- antipolar o-HfO2 (001) film (Pbca, freestanding, 6 cation layers thick), both surfaces with 2 × (2 F in place of one O) per 52 Å² cell each, indexed to a 10.0 Å × 5.2 Å × 5.0 Å cell: r2SCAN+rVV10 (remark: not checked against measurements) mean nearest-neighbor cation–anion distance in cation layer 1 from the surface (two-face average) 2.061 Å, mean nearest-neighbor cation–anion distance in cation layer 2 from the surface (two-face average) 2.136 Å, mean nearest-neighbor cation–anion distance in cation layer 3 from the surface (two-face average) 2.132 Å